Computed values

[LC-ωPBE-D3(BJ)/SMD//B3LYP-D4] the aqueous cleavage of the Si-O bond of Si(CH3)2(OH)-OSi(OH)3 (a cluster model of a low-k organosilicate) by two HF, 3 further explicit waters, etchant at 1 mol/L, its parts already together, an alternative to the lowest path found, associative path (remark: this method missed its lab check): Gibbs energy barrier at 25 °C (largest rise from the reactants or any minimum reached first) = 74.3 kJ/mol
[ωB97M-V/SMD//B3LYP-D4] the aqueous cleavage of the Sn-O bond of Sn(OH)3-OSn(OH)2CH3 (a cluster model of a tin-oxo resist) by H3PO4, 3 further explicit waters, etchant at 1 mol/L, a path on which the metal first binds the new group (remark: this method missed its lab check; rough, as its top isn't a saddle; the metal has fewer neighbors than in many solids, so may react far more easily than its film; the metal may hold too few waters; ωB97M-V's barriers on metals are below measured ones; forms with a further bridge, which can be much lower, were left out): Gibbs energy barrier at 25 °C (largest rise from the reactants or any minimum reached first) = 44.1 kJ/mol, log10 of the Eyring rate per bond in s⁻¹ (25 °C, 1 mol/L of etchant) = 5.1